First-principles data

Within DFT-r2SCAN, Sr4AgZn in P4/mmm is found to have a reflection dip wavelength λ_dip of 440 nm and a reflectivity at the dip wavelength of 39 %.
Within DFT-r2SCAN, Fe2Si in P4/mmm is found to have a reflection dip wavelength λ_dip of 490 nm and a reflectivity at the dip wavelength of 49 %.
ErNiAl in P-62m was studied in DFT-r2SCAN, where its reflection dip wavelength λ_dip equals 690 nm and its reflectivity at the dip wavelength equals 48 %.
TiFe3 in Cmcm was studied in DFT-r2SCAN, where its reflection dip wavelength λ_dip equals 520 nm and its reflectivity at the dip wavelength equals 51 %.